Within r2SCAN+rVV10, the ligand transfer O* + GeF4 → O-GeF3* + F*, which hands F to a top Hf atom (originally bonded to 6 O) on clean (-111) facet of m-HfO$_2$ (lateral cell area of 1.31 nm²) (remark: not checked against measurements; the ligand ends on another atom) is found to have an energy change of reaction from isolated reactants to product, best site found of -3.27 eV.

Within r2SCAN+rVV10//rev-vdW-DF2, the reaction SiCl$_3$OCH(CH$_2$N(CH$_3$)$_2$)(CH$_3$)* ⟶ SiCl$_2$OCH(CH$_2$N(CH$_3$)$_2$)(CH$_3$)* + Cl* on a NiSi(010) slab terminated by Ni and Si (cell axes ordered b < a < c) (remark: not checked against measurements; the surface itself rearranges) is found to have a ΔE of reaction with adsorbates at infinite separation of -1.55 eV.

The N-O pair (interstitial N and interstitial O) in Co (Fm-3m) (108-site supercell) was studied in r²SCAN (remark: not checked against measurements; r2SCAN overstates cobalt's moment; only an order of magnitude, with no vibrational entropy), where its base-10 logarithm of the mass-action constant for pair formation at 100 °C (dilute solution, concentrations per host atom) equals 3.3 and its base-10 logarithm of the mass-action constant for pair formation at 400 °C (dilute solution, concentrations per host atom) equals 2.4.

C substituting for O, with extra H, close to the interface of amorphous Al$_2$O$_3$ with bixbyite-type In$_2$O$_3$(001) (0.4 Å from interface 1 on the amorphous Al$_2$O$_3$ side) was studied in HSE06 (remark: one site in one model; one charge is only metastable; includes a wider rearrangement of the stack; this method missed its lab check), where its thermodynamic charge transition level ε(+3/+2) above the valence-band maximum of bixbyite In$_2$O$_3$ equals 3.00 eV and its thermodynamic charge transition level ε(+2/+1) above the valence-band maximum of bixbyite In$_2$O$_3$ equals 2.84 eV.

Within HSE06 on r2SCAN geometries, a Zn atom (bonded to 4 O; 3.69 Å from the defect) at interstitial H (charge -1; as H on metal; nearest metals Zn at 1.8 Å, In at 1.9 Å, In at 2.3 Å, Zn at 2.8 Å and Zn at 3.2 Å) in amorphous In-Zn-O with In:Zn = 1:2 (remark: such values missed their lab check; a learned potential made the glass; usually not the lowest form at this charge; includes a lasting rearrangement of the glass) is found to have a ⁶⁷Zn quadrupolar coupling constant C_Q of 16.9 MHz.

Within r2SCAN-D4/SMD//B3LYP-D4, the aqueous cleavage of the Ti-N bond of Ti(NH2)3-NHTi(NH2)3 (a cluster model of a nitrogen-rich nitride of Ti) by water (3 further explicit waters, in pure water, hydrolysis) (remark: this method missed its lab check; the change with temperature is unreliable; the metal has fewer neighbors than in many solids, so may react far more easily than its film; the metal may hold too few waters; ωB97M-V's barriers on metals are below measured ones; forms with a further bridge, which can be much lower, were left out) is found to have a decadic logarithm of the Eyring–Polanyi rate per bond in s⁻¹ at 80 °C in neat water of 9.6 and a decadic logarithm of the Eyring–Polanyi rate per bond in s⁻¹ at 160 °C in neat water of 10.2.

The etch step (*N)2(*NH)SiF + HF(g) → (*N)(*NH)SiF2 + *NH (HF breaking the Si-N back bond (to *N)) on β-phase Si$_3$N$_4$(0001) with mixed surface termination, 6.0 NH$_2$ plus 6.0 NH per nm² (lateral cell area of 1.50 nm²) was studied in HSE06-D3(BJ)//r2SCAN+rVV10 (remark: not checked against measurements), where its adsorption energy before reaction (negative if bound) equals -0.71 eV, its reaction energy ΔE$_r$ from the isolated reactants to the product equals 0.20 eV and its energy change of reaction from isolated reactants to product, best site found equals -0.06 eV.

Within LAK + defect scattering theory, interstitial N next to a vacancy of La in LaSi2 (I41/amd) (remark: not checked against measurements) is found to have an isotropic average of the dilute-limit defect resistivity per at.% of 29.0 μΩ cm per at.%.

Within r2SCAN+rVV10, an isolated slab with 4 metal-atom layers built from bulk P42/nmc ZrO$_2$ in the (001) orientation (orientation given for a 3.6 × 3.6 × 5.2 Å bulk cell, each surface carrying 2 adsorbed H$_2$O per 26 Å²) (remark: the same calculation in HSE06 missed its lab check; it may have no barrier to the lower form; sensitive to the arrangement of H; only metastable; the k-mesh can miss a band edge) is found to have an ionisation energy from the bulk band edge (mean of both faces) of 5.37 eV.

Ru_5 adsorbed on TMS-functionalized α-cristobalite SiO$_2$(101) (2.4 O-TMS and 2.4 OH groups per nm²) (lowest total energy among the structures sampled, no cluster-surface reaction) was studied in r2SCAN+rVV10 (remark: this method missed its lab check; may include a change of the surface itself; an atom lies within the surface; rests on an intact structure that is metastable against reacting with the surface), where its island binding energy per atom with respect to well-separated adatoms (> 0 if bound) equals 2.44 eV, its dissociation energy for loss of one atom as an isolated adatom equals 3.32 eV, its formation energy per metal atom (reference: bulk metal) equals 3.31 eV, its cluster binding energy per atom with respect to atoms in vacuum (> 0 if bound) equals 3.36 eV and its E$_{frag}$ (3 + 2 atoms, fragments adsorbed) equals 4.32 eV.

Within HSE06, a P vacancy near the interface of pseudomorphic In0.5Ga0.5As on InP(001) (2.3 Å into the InP from interface 1, at a site bonded to 4 In) (remark: one site in one model) is found to have a total spin magnetic moment (q = +2) of 1 Bohr magnetons, a d$_{min}$(In–In) across the vacancy, q = +2 of 4.47 angstrom and a Hirshfeld spin on the main spin-bearing atom, In, q = +2 of 0.25 Bohr magnetons.

Within rev-vdW-DF2, *Ru(CO)$_4$ → *Ru(CO)$_3$ + *CO on Ru(0001) (CO precoverage 3.9 nm⁻²) (simulation cell of 1.02 nm² in the surface plane) (remark: this method missed its lab check on clean surfaces' barriers; the barrier may be far too high, as the top wasn't joined to the reactant; no saddle, as the path falls straight to the products) is found to have an energy of the highest point on the proposed path relative to the gas-phase reactant of -3.75 eV.

Within DD-PBE0 on HSE06 geometries, the $\mathrm{Ir_{i}}$ defect in 4H-SiC (4H polytype, charge +2, spin 1/2, about Cs symmetry, nucleus: Si with 4 C at 1.86 to 1.88 Å, 4.03 Å from the atom with the most spin) (remark: this charge is never the stable one; sensitive to the k-mesh; the isotropic part lacks core polarization) is found to have an A$_{iso}$(²⁹Si) of -70.6 MHz and a ²⁹Si anisotropic hyperfine parameter b (with A∥ = a + 2b) of -7.84 MHz.

The reaction O(surface) + 2 HF(g) → 2 F(surface) + H2O(g) on F-substituted β-Ga$_2$O$_3$(010) (rearranged, initially clean, 7.3 O replaced per nm², 2 F per replaced O) (lateral cell area of 1.37 nm²) was studied in r2SCAN+rVV10 (remark: not checked against measurements; a rebuilt layer, which a real surface needn't reach), where its average ΔE of reaction over the coverage range from 5.1 per nm² to the present coverage equals -1.53 eV.

Within transition-state theory on r2SCAN+rVV10 with RPBE's prefactor, a single Cu adatom on Fe(100) (remark: this method missed its lab check on barriers) is found to have a hopping rate per path in the easiest direction at 25 °C of 29 s⁻¹, a hopping rate per path in the easiest direction at 100 °C of 4700 s⁻¹, a hopping rate per path in the easiest direction at 250 °C of 1.5e+06 s⁻¹ and a hopping rate per path in the easiest direction at 400 °C of 3.8e+07 s⁻¹.

The $\mathrm{V_{Ge}}$ defect in quartz-type GeO$_2$ (spin state with total moment 1 μB for defect charge -1 and 0 μB for defect charge -2, metastable form of the defect at charge -1) was studied in DD-r2SCAN (remark: one charge is never the lowest (negative U)), where its mass-weighted atomic displacement between the relaxed -1 and -2 charge states equals 7.59 amu^½ Å and its maximum atomic displacement between charge states -1 and -2 equals 1.06 angstrom.

Within HSE06, the $\mathrm{Sb_{S}}$ defect in Ge$_4$SeS$_3$ (P-1) (ordered alloy phase, 2i site with 3 Ge in the first coordination shell, ⟨d⟩ = 2.44 Å, atoms exchanged with pure-element reservoirs) (remark: not checked against measurements) is found to have a defect formation energy E^f for a mid-gap Fermi level of 1.52 eV, an energetically most favorable charge state, Fermi level halfway between VBM and CBM of -1 e, a ΔE$_f$(q = +1) with the Fermi energy at the VBM of 1.68 eV, a ΔE$_f$(q = 0) with the Fermi energy at the VBM of 1.90 eV and a ΔE$_f$(q = -1) with the Fermi energy at the VBM of 2.33 eV.

One Ne atom in amorphous MgAl$_2$O$_4$ network (guest in the most stable position of one cell, its centre 2.46 Å from the nearest atom of the empty glass, nearest guest–host pair Ne–O at 2.58 Å) was studied in r2SCAN+rVV10 (remark: not checked against measurements; a learned potential made the glass), where its E(host + dissolved gas) − E(host) − E(free gas) equals 0.27 eV and its solution-energy zero-point correction ΔE$_{ZPE}$ equals 0.03 eV.

Within HSE06 on r2SCAN geometries, a Zn atom (bonded to 4 O at 1.87 to 2.10 Å) in amorphous Ga-Zn-O with Ga:Zn = 2:1 (pristine, quenched model 7) (remark: such values missed their lab check; a learned potential made the glass) is found to have a ⁶⁷Zn quadrupolar coupling constant C_Q of -24.9 MHz.

A Ga atom (bonded to 4 O; to 5 O without the defect; 2.31 Å from the defect) at an O vacancy (charge +2; the missing O was bonded to 1 In and 2 Ga; nearest metals Ga at 1.9 Å, Ga at 2.3 Å, In at 2.5 Å, In at 3.0 Å and Ga at 3.2 Å) in amorphous indium gallium zinc oxide with an atomic ratio of In:Ga:Zn = 2:3:1 was studied in r²SCAN (remark: not checked against measurements; a learned potential made the glass; without the cell's charged background, about 0.2 eV higher per unit of positive charge; with the core hole its sign may differ), where its ΔE$_B$(Ga 1s, initial state) with respect to the pristine-film Ga average equals 0.33 eV and its Ga 1s binding energy shift without final-state effects, relative to the same atom in the absence of the defect equals 0.56 eV.

Sc(Me-amd)Cp2 adsorbed on Al/Sc-terminated Al3Sc(111) precovered with 10.3 Sc per nm² (2.03 nm² cell, Me-amd: N,N'-dimethylacetamidinate) was studied in rev-vdW-DF2 (remark: the program warned about an electronic state; an adsorbate's ring lies on the surface, and has nearly left its metal; an adsorbed state may be short-lived; it may split as it lands), where its maximum Sc-C bond length within the adsorbate equals 2.79 angstrom, its r$_{max}$(C–C), adsorbate-internal bonds equals 1.52 angstrom, its maximum C-H bond length within the adsorbate equals 1.24 angstrom and its d(Sc–H) in the adsorbate equals 2.21 angstrom.

Within HISS + transition-state theory with r2SCAN prefactors, oxygen vacancy (V_O) in amorphous indium gallium zinc oxide with In:Ga:Zn = 2:1:1 (per-site values, averaged) (remark: a learned potential made the glass; not checked against measurements; leaves out hops that are too fast for the theory, which lowers the mean) is found to have a log₁₀ Γ$_v$ (Γ$_v$ in s⁻¹), minimum-barrier vacancy hop, charge +2, T = 250 °C of 6.2 and a log₁₀ Γ$_v$ (Γ$_v$ in s⁻¹), minimum-barrier vacancy hop, charge +2, T = 400 °C of 7.7.

Within harmonic transition-state theory on RPBE//rev-vdW-DF2, the reaction NiCp(NO)* → Ni(cyclo[CCHCHCHCH])(NO)* + H* on Si-terminated NiSi2(111) precovered with 2.6 N(CH3)2 per nm² (simulation cell of 1.15 nm² in the surface plane) (remark: the barrier may be too low, as DFT didn't follow the whole path; may be too fast, as any rise to the separated fragments isn't counted; the reactant is unbound in this method, so this means little) is found to have a 200 °C forward rate constant, log10(k/s⁻¹) of -5.5, a 300 °C forward rate constant, log10(k/s⁻¹) of -2.3 and a 400 °C forward rate constant, log10(k/s⁻¹) of -0.1.

the Ruddlesden-Popper form of Sr$_5$Zr$_4$O$_{13}$ (Cmc2_1 (No. 36), relaxed to zero stress, a ≤ b along the ideal RP parent axes) was studied in r2SCAN+rVV10, where its lattice constant a equals 4.106 angstrom, its lattice parameter b equals 4.106 angstrom, its unit-cell dimension c equals 37.259 angstrom and its V$_f$.u. equals 314.05 Å3.

Vacancy-mediated gold diffusion in Pd$_2$Si (P-62m) (occupying the Pd lattice site, associated with a missing Pd atom) was studied in r²SCAN, where its Bader charge on Au in the most stable configuration equals -0.37 e, its μ(Au) in the lowest-energy state equals 0 Bohr magnetons, its relaxation volume in the lowest-energy state equals 0.6 Å3, its shortest Au-Si distance in the lowest-energy state equals 2.64 angstrom and its shortest Au-Pd distance in the lowest-energy state equals 2.77 angstrom.

An ordered monolayer of the thiol C6HF5S (R-SH → RS* + ½ H2, R = pentafluorophenyl) on bare NiAl(110) surface (coverage 3.46 molecules nm⁻², 2 per surface cell) was studied in optB88-vdW on rev-vdW-DF2 geometries (remark: this kind of calculation missed its lab check; such changes were mostly too negative; noisy by about 0.05 eV), where its Φ$_{coated}$ − Φ$_{uncoated}$ equals 0.33 eV.

the reaction HCl* → Cl* + H* on Ru/Si-terminated CsCl-type RuSi(110) precovered with 8.2 Cl per nm² (simulation cell of 0.97 nm² in the surface plane) was studied in optB88-vdW//rev-vdW-DF2 (remark: the same calculation in rev-vdW-DF2 missed its lab check on clean surfaces' barriers; the layer has a lower arrangement that the search missed; the surface itself rearranges; the layer rearranges into a higher form than its reference, and a lower one may exist; the search may have missed a lower arrangement of the layer; it binds differently on the clean surface), where its TS energy shift, covered minus clean surface, gas-referenced equals 0.44 eV.

Within PBE0-D3(BJ)/SMD//B3LYP-D4, the aqueous cleavage of the Si-O bond of Si(OH)2-O in the ring Si(OH)2O(SiH2O)4 (a cluster model of SiO2) by HF with HCl (explicit solvation by 3 extra waters, 1 molar etchant in preassociated form, associative channel) (remark: this method missed its lab check) is found to have a largest free energy barrier at 25 °C measured from the reactants or any preceding minimum of 62.3 kJ/mol and a log10(k$_{Eyring}$/s⁻¹) per bond at 25 °C with 1 mol/L pre-associated etchant of 1.9.

wurtzite Zn0.67Mg0.33O with In on 4.17% of the cation sites and compensating vacancies on 2.08% of the cation sites (stress-free, one quasi-random Zn29Mg16In2O48 cell, single domain) was studied in PBEsol (remark: not checked against measurements), where its stiffness matrix element C11 equals 186 GPa, its stiffness matrix element C12 equals 110 GPa, its stiffness matrix element C13 equals 94 GPa, its stiffness matrix element C33 equals 151 GPa and its stiffness matrix element C44 equals 40 GPa.

the aqueous conversion of [Ru(NH3)4(H2O)2]⁴⁺ (octahedral, triplet) to [Ru(NH3)4(H2O)3]⁴⁺ (capped trigonal prismatic, singlet) (equation balanced using liquid H2O) was studied in ωB97M-V/SMD//B3LYP-D4 with 12 explicit outer waters and a learned potential's vibrations (remark: not checked against measurements; unsure by about 10 kJ/mol; a species often fell apart among outer waters), where its standard free energy change ΔG° at 25 °C equals 9.0 kJ/mol.

SiH3CH3 adsorbed on Si-terminated tetragonal MoSi2(112) precovered with 3.6 (Cp) per nm² (simulation cell of 1.65 nm² in the surface plane) was studied in r2SCAN+rVV10//rev-vdW-DF2 (remark: the same calculation in rev-vdW-DF2 missed its lab check on clean surfaces; the search may have missed a lower arrangement of the layer; the clean surface's cell may differ in width), where its change in adsorption energy relative to the clean surface (positive = weaker binding) equals 0.00 eV.

Within r²SCAN, an O atom (bonded to 1 In, 1 Ga and 2 Zn; 3.43 Å from the defect) at interstitial H (charge +1; as a hydroxyl; nearest metals Zn at 2.4 Å, Zn at 2.4 Å, Zn at 2.5 Å, Ga at 2.6 Å and Zn at 2.6 Å) in amorphous indium gallium zinc oxide with an atomic ratio of In:Ga:Zn = 1:3:6 (remark: not checked against measurements; a learned potential made the glass; without the cell's charged background, about 0.2 eV higher per unit of positive charge; with the core hole its sign may differ) is found to have a ΔE$_B$(O 1s, initial state) with respect to the pristine-film O average of -0.56 eV and an O 1s binding energy shift without final-state effects, relative to the same atom in the absence of the defect of 0.02 eV.